Computed values

monoclinic Li3Mn4O8 (space group C2/m) by r2SCAN => crystal density 4.28 g cm⁻³, atomisation energy per atom 4.84 eV atom⁻¹
orthorhombic ordered Sr0.5Ca0.5F2 (space group Pmn2_1) by r2SCAN => crystal density 4.15 g cm⁻³, atomisation energy per atom 5.43 eV atom⁻¹